Computed values

Q: What does HSE06 at r2SCAN's lattice give for the Zn-C pair (Zn_{Si}–C_{Si}) in diamond cubic Si [Fd-3m, no. 227] (C3v-symmetric defect, net charge -2)?
A: The ⟨d(C–Si)⟩ (defect C, 3 neighbors, 64-site cell, 1 k-point) is 1.940 Å.